Calculated properties

Crystal	Case	Theory	Remark	Result
*BH₂OH → *BHOH + *H over W(110)	-	harmonic transition-state theory on optB88-vdW//rev-vdW-DF2	the same calculation in rev-vdW-DF2 missed its lab check on barriers	log10 of the forward rate constant in s⁻¹ (200 °C) 10.7; log10 of the forward rate constant in s⁻¹ (300 °C) 11.3; log10 of the forward rate constant in s⁻¹ (400 °C) 11.7; log10 of the backward rate constant in s⁻¹ (300 °C, per site at unit coverages) 8.8; log10 of the reaction probability per collision from the gas (300 °C) 0.0
β-Si₃N₄	P dopant on a Si site neighboring an O dopant on a N site (PSi–ON), charge -1, spin 1/2, on the N site with 3 Si at a mean 1.73 Å, about C1 symmetry, nucleus: Si with 4 N at 1.72 to 1.74 Å, 2.58 Å from the atom with the most spin	PBEsol on HSE06 geometries	this charge is never the stable one; the isotropic part lacks core polarization	isotropic ²⁹Si hyperfine coupling a -13.5 MHz; axial ²⁹Si hyperfine coupling b (A∥ = a + 2b) -2.56 MHz
alpha-quartz SiO₂	Au dopant on a Si site (AuSi), charge -1, atom: O with 1 Si at 1.60 Å and 1 Au at 1.95 Å, 1.9 Å from the defect	r2SCAN	-	Bader charge of O (ground state) -1.29 e; change in the Bader charge of O (from the perfect crystal) 0.33 e
H-terminated Si(100)-(2×1) (one H per dimer atom)	surface Si atom (bonded to 3 Si, and to Al of the adsorbate; level with the adsorbate-free surface's top heavy atom) beside the adsorbed product of the step Si-H* + AlMe3 → Si-AlMe2* + CH4, adsorbate coverage of 0.85 per nm²	r2SCAN on r2SCAN+rVV10 geometries	the product may have lower forms	Bader charge of Si (ground state) -0.44 e; Bader charge of Si (with the core hole, counting its charge) -1.57 e